DFT results

## B3As2Sb (I-4m2), -2% biaxial strain in the (001) plane
evGW0@r2SCAN results
calculated energy gap: 1.3 eV

## Zr3N4 (R-3m), +1.6% biaxial strain in the (0001) plane, other dimensions held
HSE06 results
calculated energy gap: 2.0 eV
observed: unstrained Zr3N4 (cubic (c-Zr3N4), I-43d): band gap 1.6 eV